First-principles data

With RPBE//rev-vdW-DF2, we obtain for the reaction H2* + Cl* → HCl* + H* on Si-terminated MnP-type RhSi(011) (axes b < a < c) precovered with 8.8 Cl per nm² (surface cell area 1.58 nm²) an activation barrier from the separately adsorbed reactants of 0.63 eV and a reverse activation barrier from the separately adsorbed products of 0.69 eV.
With r2SCAN+rVV10//rev-vdW-DF2, we obtain for CH3O adsorbed on Ir(111) with a precoverage of 2.9 CH2CHCH2 nm⁻² (surface cell area 1.03 nm²) (remark: the same calculation in rev-vdW-DF2 missed its lab check on clean surfaces) a formation energy (against CH4(g), H2O(g) and H2(g)) of 1.10 eV and a change in adsorption energy from the clean surface (positive if weaker) of 0.00 eV.
Calculations on an O atom (bonded to 1 In and 2 Ga; 2.84 Å from the defect) at an O vacancy holding two H (charge 0; as two H on metals; the missing O was bonded to 3 Ga; nearest metals Ga at 1.9 Å, Ga at 2.0 Å, Ga at 2.1 Å, Ga at 3.7 Å and Ga at 3.9 Å) in amorphous In-Ga mixed oxide with a molar In-to-Ga ratio of 1:5 with HSE06 on r2SCAN geometries (remark: such values missed their lab check; a learned potential made the glass) yield a quadrupole coupling C_Q of ¹⁷O of 5.58 MHz.
Calculations on a C atom (in C5H7O2; bonded to H and 2 C) of the adsorbed product of the step Cu(acac)2 → Cu(acac)* + acac* on bare Al(111) surface (adsorbed at a surface density of 0.91 × 10¹⁴ per cm²) with RPBE ΔSCF on r2SCAN+rVV10 geometries (remark: not checked against measurements; the product may have lower forms) yield a core-level C 1s binding-energy shift (relative to C bonded to 4 H in gaseous CH4, after adding the adsorbate-free surface's work function) of -2.62 eV.
With r2SCAN+rVV10, we obtain for the reaction Ge-O + CH3OH → Ge-OCH3 + H-O of one molecule with one Ge-O bond in amorphous GeO2 (at one 1.77 Å bond picked for a low transition state, with the attacked Ge bonded to 4 O, and the leaving O to 2 Ge at an angle of 124° to the bond) (remark: not checked against measurements; a learned potential made the glass; other bonds change too) an energy of the molecule beside the bond before it reacts (relative to the free gas and the empty glass) of -1.05 eV.
Calculations on a single adatom of Ta at a step of type A (square microfacet) on Zr(0001) with r2SCAN+rVV10 (remark: this method missed its lab check on metal adatoms; the adatom is metastable, as it's lower once it enters or rearranges the surface; the slab's magnetism may be an artefact) yield an adsorption energy at the step's foot, from the free atom (negative if bound) of -6.740 eV.
With LAK on r2SCAN geometries, we obtain for an O atom (neighbours Ga at 1.87 Å (which has 5 O), Ga at 1.95 Å (6 O), Ga at 1.98 Å (5 O), Ga at 2.34 Å (4 O); 3.74 Å from the defect) at an O vacancy (charge 0; the missing O was bonded to 3 Ga; nearest metals Ga at 1.5 Å, Ga at 1.6 Å, Ga at 2.2 Å, Ga at 3.1 Å and Zn at 3.5 Å) in amorphous Ga-Zn oxide (Ga:Zn = 5:1) (remark: such values missed their lab check; a learned potential made the glass) a quadrupole coupling C_Q of ¹⁷O of -1.39 MHz and a field-gradient asymmetry η of 0.80.
With r2SCAN meta-GGA, we obtain for a free-standing (11-20) slab, 0.65 nm thick, of MoP (space group P-6m2) (thickness: 4 atomic layers, adsorbate: Cl (ordered, top side only), coverage: 5.6 atoms/nm²) (remark: magnetic here, unlike the bulk, perhaps spuriously) a relaxed interlayer spacing (layers 1 and 2 from the top) of 1.622 Å, a relaxed interlayer spacing (layers 2 and 3 from the top) of 1.587 Å and a relaxed interlayer spacing (layers 3 and 4 from the top) of 1.564 Å.